F6NiV (R-3, No. 148) was studied in r²SCAN+rVV10, without spin-orbit coupling, averaged at 300 K, over all directions, where its mean hole mass equals 28.39 mₑ. Experimentally, LiSrAlF6 (P-31c) has a density of 3.45 g/cm³ (trigonal, 300 K). LiSrAlF6 (P-31c) was studied in DFT-r2SCAN, where its density equals 3.43 g/cm³, its energy above competing phases equals -2 meV/atom and its cohesive energy equals 5.23 eV/atom. Within DFT-HSE06, La7O48VY24 (R-3, No. 148) is found to have an energy of formation of -3.6 eV/atom. Within r²SCAN+D4, 3R-MoS2 (R3m) is found to have a net moment of 0.0 μB/atom. Within DFT-PBEsol, KO6SrTa2 (P4/mmm, No. 123) is found to have an energy above competing phases of -3 meV/atom and a states at Fermi level of 0.18 per eV per atom. Experiment gives BiCsGeS4 (monoclinic) a band gap of 2.28 eV. Within DFT-HSE06, BiCsGeS4 (P21/c, No. 14) is found to have a calculated band gap of 2.6 eV. Within DFT-r2SCAN, Fe2Ga3 (P-3m1, No. 164) is found to have a density of 7.24 g/cm³, an energy above competing phases of 9 meV/atom, a cohesive energy of 3.67 eV/atom and a states at Fermi level of 0.30 per eV per atom. Within DFT-r2SCAN, MoO6Sc2 (P321, No. 150) is found to have an electronic permittivity by r2SCAN of 5.39. Within r²SCANh, GeO40Sr24Ti7 (I-4m2, No. 119) is found to have a calculated band gap of 4.4 eV. Within DFT-r2SCAN, CaLa2O6Ti (111) (P21/c, No. 14) is found to have a surface energy of 1.0 J/m2. Within r²SCAN+rVV10, AgInTe4Zn2 (I-42m, No. 121) is found to have a density of 5.83 g/cm³, an energy above competing phases of 10 meV/atom and a cohesive energy of 2.80 eV/atom. Within r²SCAN with spin-orbit coupling, Al2BaTe4 (P4/nbm, No. 125) is found to have a band gap with spin-orbit coupling in r2SCAN of 1.78 eV. Within DFT-r2SCAN, CaC2-type barium peroxide is found to have a shear modulus of 40 GPa and a Young's modulus of 102 GPa. SSeSr2 (R-3m, No. 166) was studied in G0W0 with the Bethe-Salpeter equation (from r²SCAN) (remark: with another exciton's binding energy), where its energy of the lowest direct exciton by G0W0 and the Bethe-Salpeter equation equals 4.37 eV. C4O3Ti8 (R-3m, No. 166) was studied in DFT-r2SCAN, where its shear modulus equals 136 GPa and its Young's modulus equals 337 GPa. Ca2PdZn2 (013) (Immm, No. 71) was studied in r²SCAN+rVV10, where its work function equals 3.1 eV. Bi16Ge16RuTe47 (P1, No. 1) was studied in r²SCAN+rVV10, where its energy of formation equals -0.1 eV/atom. Within r²SCAN+U, O13V7 (P-1, No. 2) is found to have a calculated band gap of 0.0 eV. Ga2Pd3Y (20-21) (P6/mmm, No. 191) was studied in DFT-r2SCAN, where its surface energy equals 1.3 J/m2. Within HSE06+D3, Cd2ZnTe2Se (Cmc21) is found to have an energy of formation of -0.6 eV/atom. Within DFT-HSE06, BrKO2S (Pmmn, No. 59) is found to have a calculated band gap of 2.7 eV. Within DFT-r2SCAN, TiCoSi (Pnma) is found to have a root-mean-square Fermi velocity of 1.71 10⁵ m/s, a plasma frequency along a of 1.58 eV, a plasma frequency along b of 1.67 eV and a plasma frequency along c of 1.68 eV. Within DFT-r2SCAN, CsO2Sm (P63/mmc, No. 194) is found to have a density-of-states mass of the electrons of 1.19 mₑ, a density-of-states mass of the holes of 2.95 mₑ, an electrons' least distance to the next band, among the states near their edge of 0.42 eV, an electron mass in the lightest direction of 0.44 mₑ, an electron mass in the heaviest direction of 0.69 mₑ and a distance from the electrons' edge to the other spin's of 0.00 eV. A F interstitial (F(i)) in MAX-phase CGaZr2 was studied in revTPSS, where its binding energy of one added F atom equals 3.48 eV, its volume that one added F atom takes up equals 3.4 Å³ and its change of the cell's net moment with one F atom added equals 0.00 μB. Cr3C (Pnma) was studied in DFT-PBEsol, where its volume equals 9 Å³/atom. Al3GaN4 (Pm, No. 6) was studied in r²SCAN+rVV10, where its bulk modulus equals 210 GPa. AgCdCuSe4Sn (101) (I-4, No. 82) was studied in r²SCAN+rVV10, where its surface energy equals 0.6 J/m2. Within DFT-r2SCAN, GaNa4O12PSi2Ti (Cc, No. 9) is found to have a net moment of 0.0 μB/atom. Within DFT-r2SCAN, PbSn3 (P-4m2, No. 115) is found to have a volume of 37 Å³/atom. Os2ScTa (331) (Fm-3m, No. 225) was studied in DFT-r2SCAN, where its work function equals 4.1 eV. I2S2V (010) (P-1, No. 2) was studied in r²SCAN+D4, where its surface energy equals 0.2 J/m2. A dilute Rh solute in W15RhB16 (C2) was studied in DFT-r2SCAN, where its heat of solution of the dopant equals 0.26 eV, its heat of solution of the dopant at saturation equals 0.76 eV, its change of volume by one atom of the dopant equals -0.3 Å³ and its binding energy of the dopant with a vacancy equals 0.13 eV.